- HZO (P-4m2), Y substitutional on Zr, 1 in 4: r²SCAN+rVV10 (remark: doubtful: it includes the strain energy of another functional's geometry) ΔE_sub 2.58 eV
- (100)-oriented TiWO5 surface (Pmn21), 3.8 Å film: DFT (r2SCAN) electron affinity (EA) 4.12 eV